Computed values

formula; symmetry; system; theory; remark; result; experimental value
RaBaCu₄As₄; Cmmm; -; r2SCAN meta-GGA; -; transport spin polarisation Pt (negative for minority spin) 0.0 %; -
CaZn₄Al; Cmmm; -; r2SCAN meta-GGA; -; ΔHf -0.3 eV atom⁻¹; -
SrGaAl; P63/mmc; -; r2SCAN meta-GGA; -; ΔHf -0.5 eV atom⁻¹; -
BST 50/50 (BaSrTi₂O₆); P6₃/mmc; -; r²SCAN+rVV10; -; volume per atom 13 Å3/atom; -
ZnAu₂Cl₄; I4̄; -; r²SCAN, static, by perturbation theory; -; "static Kurtz–Perry coefficient dKP 11.12 pm/V; directional maximum of static d_SHG for like polarizations 15.20 pm/V"; -
Tl₄SnS₄; P2₁/c; -; r²SCAN+rVV10; -; "dn_avg/dP 94.31 10⁻³ per GPa; largest stress-optical coefficient 47.21 per TPa; maximum acousto-optical figure of merit n⁶p²/(ρv³) for longitudinal sound waves 359.4 10⁻¹⁵ s³/kg; max. Brillouin FOM (n⁷p²/ρv) 4206.2 10⁻⁹ m² s/kg"; -
Ti₃MoC₄; R3̄m; -; r2SCAN meta-GGA; -; ΔHf -0.8 eV atom⁻¹; -
SrPmAlO₄; I4mm; -; HSE06 hybrid DFT; 4f levels left out; calculated Eg 4.9 eV; -
K₂RhGaH₆; Fm3̄m; -; r2SCAN meta-GGA; -; volume per atom 12 Å3/atom; -
molybdic oxide (MoO₃); Cmcm; -; r²SCAN+rVV10; -; static dielectric constant κ 69; MoO3 (Pnma): static permittivity = 18 (298 K, at 1-40 kHz)
YSn3Sb4; Pm-3m; wavelength: 532, thickness: 10; PBE, from the optical spectrum; -; ħω_p (Drude) 5.40 eV; -
Ba₂BiScO₅; I4mm; -; r²SCAN+rVV10; -; volume per atom 16 Å3/atom; -
Ca₂CoTaO₆; R3̄; -; r²SCAN+U; -; magnetic moment 0.0 μB/atom; -
LiSr2MnH6; Fm-3m; -; r²SCANh; -; ΔHf -0.5 eV atom⁻¹; -
HgSbF₃; R3m; -; rev-vdW-DF2; -; magnetic moment 0.0 μB/atom; -
ScZr₂Sn; Cmcm; -; a learned potential, quasi-harmonic to first order, on a structure that the potential relaxed and DFT didn't; -; axial thermal expansivity (1/c)(dc/dT) at room temperature from an ML potential 8.2 ×10⁻⁶ K⁻¹; -
MgMnBr5; P1; -; HSE06 hybrid DFT; -; calculated Eg 1.3 eV; -
ZrBe₂; P6₃/mmc; -; PBEsol with the coupling to phonons; -; electronic heat capacity coefficient γel 2.33 mJ/(mol K²); -
Ag₂GeS₃; Cmc2₁; -; r2SCAN meta-GGA; -; electronic contribution to the dielectric constant 7.23; -
Pt5InAs; P4/mmm; -; r2SCAN meta-GGA; -; "mass density 16.84 g/cm^3; E_coh per atom 5.21 eV atom⁻¹; density of states at the Fermi energy 0.135 per eV per atom"; -
Zr₄Ni₄TlPb₃; P4̄3m; -; linear response in r²SCAN; -; electron-phonon coupling constant λ (r2SCAN) 0.27; -
manganese(III) bromide (MnBr₃); P3₁; -; HSE06 hybrid DFT; -; calculated Eg^dir 1.02 eV; -
KZn(SO₄)Cl; P4/n; -; r2SCAN meta-GGA; -; "frequency shift per unit pressure of the highest Gamma-point phonon 3.05 cm⁻¹ per GPa; Grüneisen constant of the highest-wavenumber vibration at the Brillouin zone centre 0.07; pressure derivative of the highest Raman-active phonon frequency 7.05 cm⁻¹ per GPa; γ_min for Γ-point modes with ω > 50 cm⁻¹ -0.39; bulk modulus under hydrostatic pressure 26 GPa; ω_max(Γ) without LO-TO splitting 1177 cm-1"; -
MoReGa5Ge; Cmmm; -; r2SCAN meta-GGA; -; volume per atom 19 Å3/atom; -
HgIn2Se2; P-6m2; gap: HSE06, wavelength: 589, thickness: 500; r²SCAN with spin-orbit coupling, by independent particles and with the shift to HSE06's gap, where absorption reaches 1 per μm; -; photon energy at α = 1 × 10⁴ cm⁻¹ including spin-orbit coupling (SOC) 1.38 eV; -
ZrTe5; Cmcm; -; r²SCAN+D4; -; volume per atom 34 Å3/atom; -
montroydite (mercury oxide); -; -; r2SCAN meta-GGA; -; "hole effective mass in the heaviest direction 6.18 m_0; vertical energy spacing from the valence band edge to the next band below 0.00 eV; minimum CB to CB+1 separation ΔE_min around the CBM 1.22 eV; smallest energy separation to the next band among states near the valence band maximum 0.00 eV; magnitude of the exchange splitting of the conduction band edge 0.00 eV; magnitude of the exchange splitting of the valence band edge 0.00 eV"; -
Mg2GeO4; Imma; temperature: 300, bands: hse06, carriers: electrons, doping: 19; perturbation theory (r²SCAN); -; electronic relative permittivity εel provided to AMSET 3.2; -
CuAlSi₂As₄; I4̄; gap: HSE06, wavelength: 589, thickness: 500; an independent-particle absorption spectrum (r²SCAN, shifted to HSE06's gap); -; "calculated absorption onset offset E_onset − Eg 0.46 eV; polarization anisotropy of the absorption onset 0.08 eV; absorption coefficient at 589 nm 2.79 per μm; maximum theoretical power conversion efficiency (PCE) of a solar absorber layer 500 nm thick 19.1 %; n(589 nm) 4.08; optical birefringence at 589 nm 0.105"; -
KTlSe₂; I4̄2d; -; r2SCAN meta-GGA; -; conduction-band effective mass 0.35 m_0; -
Ra₃SnS₄; R3m; -; r²SCAN+rVV10; -; "mass density 5.69 g/cm^3; decomposition energy ΔEd (compound minus competing phases) 5 meV atom⁻¹; E_coh per atom 4.47 eV atom⁻¹"; -
strontium carbonate (SrCO₃); Ama2; -; r²SCAN, for one domain at 0 K; -; abs(d33) 15.1 pC/N; -